First-principles data

- Hg2Cd2Se3S (C2, #5): vdW-DF3-opt2 enthalpy of mixing ΔH_mix from the I-42d end members CdHgSe2 and CdHgS2 2.331 meV/atom